First-principles data

[r2SCAN+SOC] Zr2C (P-3m1): near-Fermi-level density of states (DOS, window half-width ≈ 0.4 eV) = 0.734 states/eV per atom
[PBEsol] tetragonal MgHf3Pd12 intermetallic (P4/mmm), Zn_Pd (site 1 of 5), site fraction 1/24 (remark: doubtful): near-Fermi-level density of states (DOS, window half-width ≈ 0.4 eV) = 0.154 states/eV per atom